Relaxed structures from a DFT study of Al on Ge's site in free-standing monolayer GeS (puckered)

They can include metastable forms and reference structures, such as a clean host or a free molecule. Learned potentials proposed many of the starting structures, and made any amorphous part.

A slab (AlGe49S50, charge -1), relaxed in r2SCAN+rVV10:
100
Lattice="17.6653 0 0 0 23.0312 0 0 0 19" pbc="T T F"
S 1.803 3.019 7.877
Ge 7.217 4.53 8.087
Ge 10.685 4.539 8.141
Ge 14.185 4.517 8.115
Ge 3.696 4.624 8.069
Ge 10.6 22.861 8.117
Ge 14.106 22.864 8.105
Ge 17.641 22.95 8.112
Ge 3.542 0.081 8.25
S 5.446 2.902 8.242
Ge 7.093 23.013 8.216
S 15.873 2.829 8.338
Ge 0.067 9.122 8.328
Ge 10.623 9.196 8.345
Ge 14.088 9.334 8.286
Ge 0.027 18.366 8.307
Ge 3.534 18.384 8.344
Ge 7.013 18.398 8.342
Ge 10.558 18.384 8.313
Ge 14.135 18.364 8.293
S 8.947 2.901 8.388
S 12.415 2.906 8.395
Ge 6.997 9.124 8.407
Ge 3.529 13.731 8.433
Ge 7.007 13.724 8.416
Ge 0.033 13.78 8.393
Ge 10.516 13.823 8.375
Ge 14.119 13.834 8.358
S 12.35 21.226 8.439
Ge 17.611 4.538 8.486
Ge 3.388 8.949 8.536
S 8.814 21.296 8.492
S 15.923 21.306 8.47
S 1.808 21.444 8.52
S 8.85 7.587 8.587
S 12.423 7.63 8.592
S 15.848 7.732 8.57
S 12.316 12.264 8.649
S 12.348 16.776 8.623
S 15.919 16.771 8.633
S 5.256 21.485 8.606
S 5.267 7.469 8.71
S 5.261 12.102 8.748
S 1.767 12.15 8.746
S 8.796 12.158 8.71
S 15.893 12.22 8.661
S 1.784 16.769 8.667
S 5.275 16.774 8.688
S 8.771 16.795 8.656
S 1.586 7.376 8.936
Al 1.66 2.381 10.027
S 14.106 0.516 10.363
S 10.633 0.579 10.386
S 7.088 0.708 10.448
S 0.036 0.768 10.365
S 3.65 4.85 10.395
S 7.211 5.116 10.423
S 10.724 5.203 10.441
S 14.327 5.17 10.404
S 3.446 1.06 10.518
Ge 5.332 2.598 10.614
S 17.614 9.877 10.646
S 14.087 9.967 10.613
S 0.023 19.14 10.578
S 10.578 19.097 10.591
S 14.146 19.106 10.571
S 3.521 19.163 10.614
S 7.027 19.168 10.618
Ge 8.897 2.226 10.705
Ge 12.405 2.166 10.682
Ge 15.826 2.259 10.657
S 7.051 9.781 10.714
S 10.606 9.863 10.657
S 3.522 14.482 10.721
S 7.037 14.481 10.701
S 10.559 14.533 10.671
S 14.12 14.521 10.659
S 17.661 14.501 10.687
S 0.425 4.139 10.803
Ge 8.929 6.741 10.831
Ge 12.592 6.748 10.843
Ge 15.876 7.062 10.842
S 3.493 9.764 10.788
Ge 12.358 20.723 10.781
Ge 15.902 20.741 10.798
Ge 1.763 20.786 10.829
Ge 8.83 20.763 10.818
Ge 5.265 6.484 10.91
Ge 12.325 11.537 10.945
Ge 12.344 16.134 10.93
Ge 15.899 16.121 10.943
Ge 5.278 20.79 10.897
Ge 1.746 11.409 11.04
Ge 5.269 11.366 11.041
Ge 8.808 11.411 10.998
Ge 15.875 11.516 10.958
Ge 1.765 16.103 10.975
Ge 5.282 16.094 10.991
Ge 8.782 16.123 10.96
Ge 0.847 6.574 11.123

A slab (AlGe49S50, charge -1), relaxed in HSE06:
100
Lattice="17.7165 0 0 0 23.2662 0 0 0 19" pbc="T T F"
Ge 0.187 23.079 7.532
Ge 3.6 22.976 7.645
S 1.847 21.307 7.747
Ge 3.586 18.498 7.845
Ge 17.692 18.5 7.817
Ge 7.13 18.495 7.903
Ge 7.119 23.148 7.875
Ge 3.549 13.89 7.976
Ge 7.098 13.899 8.012
Ge 10.637 13.895 8.027
Ge 14.162 13.893 8.022
Ge 17.709 13.889 7.985
Ge 10.659 18.555 7.966
Ge 14.198 18.587 7.974
Ge 10.678 23.209 8.006
Ge 14.274 0.052 8.135
Ge 10.659 4.532 8.121
Ge 3.47 4.615 8.05
Ge 7.056 4.56 8.053
Ge 17.602 4.59 8.11
Ge 3.528 9.229 8.066
Ge 7.067 9.213 8.075
Ge 10.596 9.227 8.078
Ge 14.149 9.26 8.085
Ge 17.702 9.254 8.075
S 1.781 16.912 8.149
S 5.409 21.455 8.064
S 5.237 2.977 8.236
Ge 14.211 4.484 8.165
S 5.358 16.882 8.209
S 15.916 16.904 8.223
S 8.906 21.572 8.215
S 8.838 2.955 8.346
S 1.676 3.055 8.262
S 1.77 12.291 8.31
S 5.323 12.292 8.317
S 8.865 12.292 8.338
S 12.395 12.281 8.349
S 15.935 12.288 8.331
S 8.908 16.906 8.251
S 12.435 16.965 8.287
S 12.473 21.639 8.28
S 16.052 21.712 8.305
S 1.75 7.647 8.392
S 5.292 7.622 8.393
S 8.833 7.609 8.396
S 12.376 7.645 8.381
S 15.921 7.675 8.4
S 12.409 2.926 8.493
S 15.972 2.925 8.637
Al 1.153 1.146 9.543
S 3.374 0.41 9.928
S 0.041 19.246 10.07
S 3.543 19.264 10.111
Ge 1.757 20.945 10.087
S 6.975 0.569 10.169
S 3.544 14.658 10.243
S 7.105 19.231 10.177
S 10.657 19.279 10.24
S 10.57 0.561 10.321
S 3.536 10 10.343
S 7.099 14.642 10.29
S 10.649 14.648 10.304
S 14.182 14.643 10.299
S 0.012 14.658 10.25
S 14.242 19.329 10.253
Ge 5.062 2.075 10.443
S 7.039 5.24 10.356
S 3.509 5.272 10.369
S 10.604 5.288 10.398
S 14.145 5.368 10.409
S 17.686 5.36 10.414
S 7.073 9.986 10.35
S 10.61 9.978 10.361
S 14.158 9.998 10.372
S 17.713 10.007 10.359
Ge 5.319 20.851 10.388
S 14.192 0.558 10.464
Ge 1.779 16.295 10.468
Ge 5.323 16.265 10.516
Ge 15.957 16.273 10.524
Ge 8.862 20.858 10.505
Ge 16.075 20.925 10.536
Ge 8.762 2.145 10.603
Ge 1.772 11.618 10.616
Ge 5.308 11.605 10.616
Ge 8.846 11.592 10.634
Ge 12.379 11.596 10.647
Ge 15.937 11.611 10.634
Ge 8.873 16.261 10.555
Ge 12.421 16.266 10.579
Ge 12.449 20.916 10.551
Ge 1.764 6.911 10.693
Ge 5.277 6.855 10.68
Ge 8.806 6.856 10.68
Ge 12.361 6.933 10.676
Ge 15.928 6.963 10.704
Ge 12.401 2.101 10.766
Ge 15.837 2.455 11.041
S 0.118 1.457 11.468

A slab (AlGe49S50, charge -2, net moment 1 μB), relaxed in r2SCAN+rVV10:
100
Lattice="17.6653 0 0 0 23.0312 0 0 0 19" pbc="T T F"
Ge 0.455 22.936 7.539
Ge 3.257 22.907 7.733
S 1.821 20.981 7.997
Ge 7.043 22.77 8.011
Ge 3.577 18.357 8.137
Ge 17.633 18.351 8.114
Ge 10.624 4.525 8.244
Ge 7.049 4.557 8.178
Ge 3.504 4.668 8.175
Ge 17.536 4.655 8.242
Ge 7.113 18.355 8.229
Ge 10.634 22.888 8.179
S 5.234 2.992 8.342
S 1.685 3.145 8.301
Ge 14.156 4.496 8.278
Ge 3.521 9.206 8.306
Ge 7.051 9.201 8.322
Ge 10.567 9.214 8.322
Ge 14.11 9.241 8.334
Ge 17.651 9.228 8.317
Ge 3.54 13.809 8.283
Ge 7.076 13.815 8.326
Ge 10.611 13.802 8.344
Ge 14.127 13.795 8.335
Ge 17.66 13.803 8.294
Ge 10.629 18.327 8.263
Ge 14.153 18.404 8.278
S 5.405 21.119 8.273
Ge 14.248 22.961 8.257
S 8.819 2.945 8.449
S 1.772 16.747 8.438
S 5.347 16.728 8.518
S 15.869 16.724 8.533
S 8.888 21.268 8.459
S 12.413 21.334 8.509
S 15.968 21.39 8.467
S 12.371 2.922 8.579
S 1.747 7.612 8.587
S 5.283 7.6 8.596
S 8.811 7.59 8.595
S 12.34 7.623 8.58
S 15.874 7.645 8.607
S 1.768 12.199 8.597
S 5.305 12.199 8.606
S 8.836 12.196 8.625
S 12.365 12.174 8.635
S 15.897 12.185 8.621
S 8.884 16.699 8.566
S 12.4 16.745 8.594
S 15.932 2.943 8.685
Al 1.256 1.223 9.567
S 3.412 0.485 10.071
S 6.97 0.576 10.282
Ge 1.759 20.751 10.338
S 0.028 19.059 10.368
S 3.542 19.071 10.408
S 10.55 0.579 10.465
S 3.501 5.226 10.521
S 7.024 5.193 10.502
S 10.573 5.234 10.543
S 7.11 18.986 10.519
S 10.63 19.047 10.54
S 14.159 0.588 10.57
Ge 5.103 2.095 10.571
S 14.096 5.316 10.555
S 17.636 5.306 10.578
S 0.003 9.906 10.621
S 3.527 9.902 10.605
S 7.053 9.895 10.619
S 10.579 9.886 10.628
S 14.12 9.9 10.642
S 0.017 14.523 10.566
S 3.533 14.533 10.554
S 7.073 14.495 10.615
S 10.623 14.466 10.636
S 14.149 14.48 10.624
S 14.174 19.085 10.559
Ge 5.333 20.693 10.57
Ge 8.734 2.143 10.712
Ge 15.986 20.759 10.703
Ge 5.312 16.149 10.821
Ge 15.908 16.135 10.833
Ge 1.774 16.184 10.755
Ge 8.841 20.634 10.77
Ge 12.404 20.688 10.801
Ge 12.375 2.122 10.861
Ge 5.272 6.796 10.869
Ge 8.785 6.795 10.862
Ge 1.762 6.855 10.876
Ge 12.32 6.87 10.86
Ge 15.872 6.897 10.899
Ge 1.77 11.52 10.894
Ge 5.292 11.511 10.897
Ge 8.821 11.505 10.915
Ge 12.344 11.504 10.928
Ge 15.895 11.51 10.916
Ge 8.855 16.112 10.866
Ge 12.385 16.104 10.889
Ge 15.809 2.446 11.087
S 0.125 1.408 11.461

A slab (AlGe49S50, charge +1), relaxed in HSE06:
100
Lattice="17.7165 0 0 0 23.2662 0 0 0 19" pbc="T T F"
Ge 14.203 4.495 7.908
S 15.966 7.836 7.889
Ge 14.138 9.469 7.932
S 1.627 3.374 8.021
Ge 10.717 4.574 7.97
Ge 7.211 4.668 8.016
Ge 10.624 9.347 8.002
Ge 3.675 4.878 8.079
Ge 0.232 9.2 8.065
Ge 7.09 9.286 8.108
Ge 14.197 13.918 8.137
Ge 10.612 23.143 8.08
Ge 14.155 23.099 8.109
Ge 17.68 23.134 8.109
Ge 7.063 23.246 8.14
Ge 3.501 0.01 8.184
S 12.444 7.759 8.171
Ge 0.056 13.89 8.185
Ge 3.552 13.856 8.222
Ge 7.051 13.853 8.193
Ge 10.618 13.906 8.161
Ge 0.024 18.516 8.215
Ge 3.545 18.519 8.238
Ge 7.051 18.517 8.209
Ge 10.597 18.518 8.184
Ge 14.176 18.52 8.19
S 12.451 2.934 8.345
S 8.924 3.008 8.335
S 5.351 3.125 8.29
S 8.895 7.696 8.311
Ge 3.446 9.022 8.268
S 5.361 7.589 8.447
S 12.417 12.307 8.422
S 15.977 12.29 8.405
S 12.374 21.515 8.419
S 15.959 2.92 8.478
S 1.792 12.248 8.513
S 5.297 12.213 8.498
S 8.855 12.271 8.451
S 1.787 16.911 8.548
S 8.822 16.916 8.523
S 12.39 16.926 8.5
S 15.96 16.923 8.514
S 15.956 21.529 8.479
S 1.783 21.64 8.542
S 8.806 21.599 8.462
S 5.3 16.909 8.559
S 5.243 21.717 8.577
S 1.701 7.326 8.705
Ge 17.548 4.569 8.941
Ge 16.327 6.758 9.913
Al 1.62 2.37 10.083
S 14.347 5.465 10.106
S 10.791 5.394 10.23
S 7.252 5.328 10.339
S 10.672 9.933 10.34
S 14.22 9.901 10.287
S 14.117 0.544 10.399
S 10.628 0.663 10.362
S 0.009 0.777 10.393
S 7.078 0.799 10.39
S 3.445 1.093 10.446
S 7.117 9.905 10.425
S 17.696 9.867 10.354
S 14.182 14.576 10.45
S 3.762 5.229 10.457
Ge 12.525 7.071 10.46
S 3.532 9.837 10.51
S 7.08 14.542 10.498
S 0.003 14.567 10.492
S 3.547 14.552 10.526
S 10.628 14.57 10.47
S 0.01 19.255 10.514
S 3.535 19.279 10.533
S 7.052 19.306 10.495
S 10.594 19.267 10.47
S 14.163 19.255 10.487
Ge 5.394 2.544 10.622
Ge 9.012 6.969 10.604
Ge 12.409 2.228 10.662
Ge 8.911 2.334 10.654
Ge 5.503 6.912 10.742
Ge 8.895 11.527 10.732
Ge 12.451 11.519 10.694
Ge 15.966 11.516 10.674
Ge 12.376 20.867 10.746
Ge 15.816 2.184 10.795
Ge 1.75 11.455 10.783
Ge 5.316 11.477 10.78
Ge 1.777 16.162 10.839
Ge 5.318 16.153 10.848
Ge 8.845 16.162 10.811
Ge 12.405 16.178 10.787
Ge 15.949 16.178 10.803
Ge 15.938 20.843 10.797
Ge 1.761 20.869 10.843
Ge 8.839 20.9 10.77
Ge 5.29 20.89 10.861
Ge 1.839 6.503 11.003
S 0.647 4.175 11.111

A slab (AlGe49S50, net moment 1 μB), relaxed in HSE06:
100
Lattice="17.7165 0 0 0 23.2662 0 0 0 19" pbc="T T F"
S 1.875 3.04 7.937
Ge 3.692 4.587 7.997
Ge 7.219 4.585 8.116
Ge 10.692 4.568 8.13
Ge 14.147 4.571 8.118
S 15.879 7.83 8.246
Ge 10.606 9.381 8.213
Ge 14.116 9.478 8.181
Ge 10.63 23.14 8.238
Ge 14.162 23.151 8.23
Ge 17.681 23.21 8.183
Ge 3.566 0.076 8.308
Ge 0.138 9.182 8.294
Ge 7.056 9.322 8.27
Ge 14.19 13.953 8.347
Ge 0.021 18.567 8.348
Ge 14.183 18.564 8.35
Ge 7.107 23.213 8.288
S 5.463 2.968 8.38
S 12.399 7.793 8.417
Ge 3.41 9.052 8.397
Ge 0.029 13.913 8.371
Ge 3.523 13.898 8.393
Ge 7.035 13.919 8.376
Ge 10.604 13.97 8.364
Ge 3.542 18.578 8.373
Ge 7.059 18.577 8.384
Ge 10.615 18.565 8.363
S 12.422 2.941 8.472
S 8.946 2.963 8.474
S 15.934 3.034 8.547
S 5.339 7.633 8.548
S 8.864 7.739 8.476
S 8.834 12.344 8.645
S 15.957 12.322 8.627
S 12.391 12.373 8.634
S 12.401 21.534 8.564
S 8.849 21.562 8.61
S 15.96 21.577 8.578
S 1.8 21.714 8.6
S 1.769 12.288 8.693
S 5.282 12.282 8.672
S 1.783 16.967 8.69
S 5.297 16.97 8.707
S 8.829 16.97 8.688
S 12.402 16.964 8.67
S 15.965 16.969 8.672
S 5.284 21.696 8.696
Ge 17.573 4.787 8.799
S 1.695 7.368 8.819
Al 1.695 2.377 10.052
Ge 16.189 6.681 10.287
S 0.03 0.838 10.439
S 3.783 5.116 10.393
S 7.225 5.299 10.422
S 10.716 5.383 10.394
S 14.191 5.419 10.361
S 10.654 0.647 10.515
S 14.16 0.616 10.502
S 7.122 0.732 10.543
S 10.626 9.994 10.546
S 14.167 9.971 10.53
S 3.479 1.051 10.584
S 7.081 9.946 10.59
S 17.682 9.894 10.585
S 0.025 19.343 10.625
S 10.628 19.294 10.648
S 14.191 19.31 10.636
Ge 5.428 2.488 10.73
Ge 8.941 6.95 10.745
Ge 12.446 7.04 10.697
S 3.517 9.871 10.651
S 0 14.63 10.668
S 3.533 14.622 10.688
S 7.063 14.625 10.675
S 10.617 14.649 10.667
S 14.183 14.641 10.65
S 7.066 19.329 10.67
S 3.526 19.355 10.653
Ge 12.422 2.249 10.779
Ge 8.925 2.298 10.794
Ge 15.875 2.308 10.825
Ge 5.425 6.819 10.794
Ge 5.279 11.504 10.945
Ge 15.952 11.539 10.901
Ge 8.844 11.57 10.919
Ge 12.406 11.581 10.907
Ge 8.862 20.923 10.922
Ge 12.405 20.915 10.889
Ge 15.955 20.932 10.892
Ge 1.768 20.982 10.903
S 0.688 4.205 10.994
Ge 1.741 11.474 10.961
Ge 1.768 16.234 10.984
Ge 5.296 16.231 10.997
Ge 8.832 16.242 10.979
Ge 12.406 16.248 10.962
Ge 15.955 16.244 10.966
Ge 5.305 20.944 10.977
Ge 1.91 6.383 11.063

A slab (AlGe49S50, charge -1), relaxed in HSE06:
100
Lattice="17.7165 0 0 0 23.2662 0 0 0 19" pbc="T T F"
S 2.028 2.572 7.89
Ge 3.64 4.307 7.916
Ge 7.222 4.511 8.139
Ge 10.675 4.505 8.177
Ge 14.105 4.53 8.207
Ge 7.05 9.308 8.321
Ge 10.633 9.36 8.297
Ge 14.135 9.455 8.28
Ge 14.147 23.14 8.33
Ge 17.659 23.25 8.258
Ge 3.606 0.165 8.393
S 5.518 2.859 8.41
S 15.865 7.816 8.374
Ge 0.092 9.179 8.405
Ge 7.103 23.064 8.391
Ge 10.614 23.064 8.355
S 8.939 2.901 8.526
S 12.371 2.865 8.508
S 5.319 7.63 8.545
S 8.864 7.733 8.517
S 12.408 7.777 8.521
Ge 3.378 9.061 8.455
Ge 0.029 13.917 8.488
Ge 3.524 13.915 8.506
Ge 7.043 13.94 8.498
Ge 10.614 13.987 8.495
Ge 14.205 13.955 8.474
Ge 0.034 18.578 8.455
Ge 3.553 18.603 8.499
Ge 10.642 18.55 8.515
Ge 14.198 18.563 8.488
S 15.901 3.047 8.592
Ge 7.084 18.597 8.554
S 1.813 21.786 8.632
S 15.965 12.325 8.746
S 12.397 12.389 8.743
S 12.409 21.495 8.69
S 15.947 21.57 8.66
Ge 17.463 4.942 8.819
S 1.775 12.302 8.792
S 5.289 12.305 8.772
S 8.839 12.361 8.751
S 12.429 16.946 8.806
S 1.791 16.979 8.806
S 5.305 16.989 8.831
S 8.853 16.96 8.82
S 15.984 16.976 8.8
S 8.877 21.454 8.76
S 5.328 21.561 8.826
S 1.686 7.396 8.874
Al 1.697 2.328 10.06
S 3.773 5.015 10.289
S 7.213 5.264 10.425
S 10.689 5.344 10.434
S 14.141 5.326 10.438
Ge 16.162 6.579 10.43
S 0.003 0.836 10.511
S 10.64 0.604 10.61
S 14.154 0.628 10.583
S 7.124 0.667 10.624
S 7.074 9.917 10.645
S 10.624 9.981 10.629
S 14.162 9.976 10.632
S 3.496 1.023 10.685
S 3.524 9.868 10.718
S 17.687 9.9 10.706
S 0.054 19.4 10.708
Ge 12.397 2.238 10.82
Ge 5.448 2.445 10.78
Ge 5.368 6.727 10.753
Ge 8.926 6.91 10.771
Ge 12.458 6.956 10.792
S 0.014 14.631 10.786
S 3.537 14.633 10.8
S 7.068 14.64 10.797
S 10.633 14.639 10.801
S 14.205 14.635 10.78
S 10.672 19.249 10.806
S 14.221 19.307 10.767
S 3.515 19.373 10.767
Ge 8.906 2.246 10.852
Ge 15.868 2.369 10.855
S 7.105 19.246 10.857
Ge 1.795 21.059 10.937
S 0.713 4.171 10.958
Ge 5.284 11.48 11.028
Ge 8.835 11.536 11.005
Ge 15.951 11.528 11.021
Ge 12.406 11.566 11.006
Ge 12.428 20.901 11.014
Ge 15.968 20.969 10.968
Ge 1.949 6.28 11.074
Ge 1.748 11.465 11.056
Ge 1.775 16.245 11.092
Ge 5.299 16.246 11.11
Ge 8.85 16.244 11.103
Ge 12.425 16.235 11.092
Ge 15.974 16.242 11.088
Ge 5.349 20.916 11.088
Ge 8.888 20.86 11.075

A slab (AlGe49S50, charge +1), relaxed in rev-vdW-DF2:
100
Lattice="18.3517 0 0 0 21.881 0 0 0 19" pbc="T T F"
S 1.887 2.789 7.927
Ge 3.812 4.443 8.044
Ge 7.444 4.378 8.182
Ge 11.03 4.374 8.243
Ge 18.304 21.832 8.207
Ge 7.332 0.005 8.347
Ge 3.656 0.074 8.333
Ge 0.022 4.416 8.322
Ge 14.647 4.48 8.26
Ge 0.084 8.743 8.336
Ge 7.365 8.849 8.322
Ge 10.997 8.872 8.34
Ge 11.013 21.832 8.322
Ge 14.663 21.83 8.296
S 5.582 2.761 8.393
S 16.469 2.83 8.448
Ge 3.66 8.734 8.357
Ge 14.693 8.801 8.368
Ge 0.019 13.133 8.443
Ge 14.726 13.111 8.448
Ge 3.684 13.16 8.42
Ge 7.328 13.165 8.438
Ge 0.012 17.478 8.403
Ge 3.672 17.488 8.416
Ge 7.353 17.484 8.446
Ge 11.016 17.495 8.447
Ge 14.693 17.493 8.437
S 9.221 2.711 8.498
S 12.878 2.787 8.543
S 16.575 7.107 8.503
S 5.551 7.165 8.493
S 9.196 7.207 8.531
S 12.83 7.213 8.51
Ge 11.059 13.12 8.479
S 1.842 7.029 8.597
S 1.863 11.511 8.649
S 9.162 20.232 8.635
S 12.846 20.184 8.605
S 16.521 20.208 8.601
S 1.841 20.3 8.58
S 12.918 11.418 8.689
S 5.505 11.5 8.65
S 9.193 11.528 8.652
S 16.539 11.464 8.684
S 1.845 15.842 8.683
S 9.186 15.832 8.717
S 5.515 15.859 8.699
S 12.855 15.864 8.718
S 16.534 15.854 8.693
S 5.446 20.313 8.698
Al 1.676 2.303 10.128
S 0.02 0.757 10.536
S 3.803 4.84 10.458
S 14.683 0.562 10.629
S 7.396 4.923 10.553
S 11 4.953 10.598
S 14.663 5.106 10.644
S 7.312 0.634 10.674
S 11.028 0.568 10.668
S 3.481 0.978 10.672
S 0.52 4.235 10.75
S 3.684 9.243 10.722
S 0.068 9.271 10.706
S 7.345 9.296 10.708
S 11.008 9.321 10.745
Ge 16.463 2.294 10.811
Ge 5.531 2.397 10.803
Ge 5.576 6.534 10.825
Ge 16.319 6.856 10.845
S 14.794 9.107 10.799
S 11.051 13.622 10.845
S 0.015 13.651 10.808
S 3.682 13.67 10.794
S 7.34 13.657 10.813
S 14.707 13.666 10.806
S 0.027 18.088 10.752
S 3.648 18.085 10.767
S 7.324 18.092 10.797
S 11.005 18.085 10.795
S 14.708 18.083 10.791
Ge 9.19 2.222 10.883
Ge 12.856 2.193 10.903
Ge 1.94 6.299 10.917
Ge 9.185 6.584 10.874
Ge 12.745 6.646 10.872
Ge 1.89 10.914 10.996
Ge 5.498 10.906 10.999
Ge 12.862 10.874 11.02
Ge 16.601 10.87 11.025
Ge 9.147 10.961 11.007
Ge 1.846 15.304 11.05
Ge 1.83 19.748 10.96
Ge 5.487 19.713 11.046
Ge 9.173 19.738 11.008
Ge 12.853 19.728 10.988
Ge 16.532 19.719 10.982
Ge 5.506 15.31 11.062
Ge 9.191 15.276 11.073
Ge 12.877 15.301 11.073
Ge 16.542 15.305 11.055

A slab (AlGe49S50, net moment 1 μB), relaxed in rev-vdW-DF2:
100
Lattice="18.3517 0 0 0 21.881 0 0 0 19" pbc="T T F"
S 1.904 2.737 7.957
Ge 3.756 4.343 7.998
Ge 14.681 4.326 8.086
Ge 7.431 4.355 8.096
Ge 11.062 4.354 8.112
S 16.45 7.272 8.084
Ge 0.093 8.7 8.135
Ge 7.347 8.803 8.147
Ge 11.009 8.811 8.094
Ge 14.627 8.921 8.054
Ge 18.319 21.861 8.1
Ge 7.354 0.008 8.223
Ge 3.671 0.133 8.226
Ge 0.031 13.137 8.189
Ge 3.669 13.115 8.214
Ge 7.296 13.117 8.209
Ge 10.994 13.194 8.211
Ge 14.704 13.17 8.174
Ge 0.031 17.511 8.202
Ge 3.681 17.52 8.221
Ge 10.993 17.511 8.231
Ge 14.692 17.512 8.214
Ge 11.014 21.833 8.184
Ge 14.676 21.837 8.188
S 5.606 2.707 8.332
S 9.193 7.158 8.339
S 12.852 7.193 8.28
Ge 3.569 8.597 8.254
Ge 7.315 17.529 8.252
S 9.24 2.713 8.386
S 12.865 2.69 8.389
S 5.536 7.122 8.37
S 5.474 11.442 8.44
S 1.846 11.49 8.443
S 9.166 11.525 8.418
S 16.539 11.505 8.385
S 12.841 11.563 8.406
S 12.847 15.873 8.447
S 16.544 15.885 8.443
S 12.849 20.188 8.428
S 16.522 20.2 8.422
S 1.862 20.322 8.415
S 16.52 2.749 8.484
S 1.86 15.873 8.457
S 5.499 15.879 8.486
S 9.139 15.879 8.469
S 9.178 20.213 8.469
S 5.481 20.321 8.522
S 1.765 6.884 8.597
Ge 18.223 4.528 8.782
Al 1.74 2.159 10.121
Ge 16.715 6.392 10.29
S 3.872 4.81 10.414
S 11.084 4.978 10.444
S 14.722 5.032 10.393
S 14.698 9.292 10.446
S 11.038 0.536 10.538
S 14.666 0.478 10.541
S 0.033 0.628 10.462
S 7.438 4.927 10.452
S 7.353 9.288 10.518
S 11.028 9.322 10.47
S 18.326 9.254 10.488
S 14.703 13.685 10.54
S 7.371 0.592 10.563
S 3.565 0.854 10.608
Ge 12.896 6.67 10.64
S 3.641 9.222 10.58
S 0.011 13.672 10.552
S 3.67 13.657 10.577
S 7.318 13.652 10.573
S 11.002 13.692 10.577
S 11.008 18.035 10.59
S 0.035 18.078 10.557
S 3.662 18.09 10.575
S 7.319 18.081 10.616
S 14.702 18.05 10.579
Ge 5.575 2.341 10.725
Ge 5.607 6.532 10.71
Ge 9.253 6.596 10.691
Ge 16.532 10.916 10.735
Ge 9.224 2.204 10.761
Ge 12.87 2.159 10.754
Ge 16.475 2.169 10.82
Ge 1.807 10.873 10.789
Ge 5.481 10.882 10.791
Ge 9.185 10.943 10.764
Ge 12.875 10.94 10.751
Ge 1.843 15.303 10.814
Ge 5.493 15.294 10.837
Ge 9.148 15.309 10.822
Ge 12.859 15.321 10.801
Ge 16.538 15.316 10.799
Ge 1.841 19.745 10.78
Ge 9.181 19.699 10.83
Ge 12.85 19.683 10.8
Ge 16.531 19.691 10.788
Ge 1.973 6.18 10.948
Ge 5.497 19.719 10.857
S 0.706 3.977 11.043

A slab (AlGe49S50, charge -1), relaxed in rev-vdW-DF2:
100
Lattice="18.3517 0 0 0 21.881 0 0 0 19" pbc="T T F"
S 2.046 2.427 7.943
Ge 3.743 4.195 7.997
Ge 7.439 4.336 8.148
Ge 18.295 0.01 8.165
Ge 11.046 4.314 8.177
Ge 14.645 4.283 8.181
S 16.424 7.28 8.231
Ge 0.053 8.695 8.247
Ge 7.33 8.797 8.22
Ge 11.024 8.811 8.194
Ge 14.629 8.92 8.152
Ge 3.648 0.225 8.273
Ge 3.531 8.601 8.327
Ge 0.024 13.138 8.291
Ge 3.661 13.135 8.314
Ge 7.29 13.147 8.319
Ge 10.988 13.224 8.328
Ge 14.712 13.174 8.292
Ge 0.028 17.527 8.294
Ge 14.694 17.511 8.331
Ge 3.676 17.554 8.32
Ge 7.344 21.741 8.287
Ge 11 21.79 8.287
Ge 14.663 21.852 8.291
S 12.807 2.626 8.441
S 5.65 2.664 8.37
S 9.227 2.686 8.444
S 5.514 7.119 8.404
S 9.189 7.168 8.406
S 12.844 7.196 8.397
Ge 11.007 17.491 8.359
Ge 7.322 17.566 8.394
S 1.852 20.374 8.443
S 16.48 2.747 8.544
S 1.845 11.506 8.532
S 5.471 11.472 8.534
S 16.543 11.502 8.49
S 9.152 11.551 8.517
S 12.832 11.597 8.502
S 1.847 15.889 8.548
S 16.548 15.896 8.548
S 12.85 20.179 8.532
S 16.497 20.204 8.497
S 1.759 6.892 8.644
S 5.49 15.915 8.578
S 9.157 15.877 8.585
S 12.866 15.852 8.567
S 9.204 20.126 8.589
S 5.543 20.165 8.601
Ge 18.089 4.657 8.864
Al 1.746 2.131 10.143
S 3.868 4.742 10.401
Ge 16.686 6.299 10.447
S 0.016 0.633 10.521
S 7.431 4.919 10.497
S 14.665 4.946 10.476
S 11.057 4.953 10.507
S 14.672 9.324 10.536
S 7.364 0.537 10.613
S 11.01 0.506 10.63
S 14.653 0.491 10.638
S 18.336 9.248 10.602
S 7.334 9.273 10.589
S 11.015 9.339 10.564
S 0.044 18.125 10.635
S 3.582 0.828 10.672
Ge 5.567 6.482 10.724
Ge 9.245 6.582 10.748
Ge 12.903 6.606 10.748
S 3.642 9.227 10.654
S 0.013 13.677 10.653
S 3.662 13.682 10.671
S 7.304 13.687 10.68
S 11.007 13.686 10.697
S 14.723 13.68 10.66
S 11.042 18.008 10.722
S 3.638 18.108 10.668
S 14.714 18.057 10.689
Ge 9.194 2.161 10.815
Ge 12.841 2.154 10.809
Ge 5.587 2.3 10.769
Ge 16.53 10.902 10.841
Ge 12.869 10.96 10.843
S 7.353 18.01 10.773
Ge 1.849 19.807 10.812
Ge 16.47 2.219 10.868
Ge 1.799 10.866 10.876
Ge 5.472 10.874 10.874
Ge 9.166 10.936 10.851
Ge 1.837 15.323 10.898
Ge 5.481 15.33 10.923
Ge 9.152 15.324 10.928
Ge 12.867 15.306 10.916
Ge 16.549 15.317 10.901
Ge 5.526 19.698 10.922
Ge 12.864 19.683 10.902
Ge 16.532 19.726 10.856
Ge 1.978 6.117 10.974
Ge 9.198 19.648 10.952
S 0.736 3.943 11.057
